amorphous Ga–Ge–Te–Se (20 at.% Ga, 34 at.% Ge, 30 at.% Te and 16 at.% Se) by r2SCAN+rVV10 (remark: a learned potential made the glass) => harmonic heat capacity at 100 K 0.201 J g⁻¹ K⁻¹, harmonic heat capacity at 150 K 0.237 J g⁻¹ K⁻¹, harmonic heat capacity at 200 K 0.253 J g⁻¹ K⁻¹, harmonic heat capacity at 250 K 0.262 J g⁻¹ K⁻¹, harmonic heat capacity at 300 K 0.267 J g⁻¹ K⁻¹, harmonic heat capacity at 400 K 0.272 J g⁻¹ K⁻¹
amorphous As–S (18 at.% As and 82 at.% S) by r2SCAN+rVV10 (remark: a learned potential made the glass) => harmonic heat capacity at 500 K 0.598 J g⁻¹ K⁻¹, harmonic heat capacity at 600 K 0.607 J g⁻¹ K⁻¹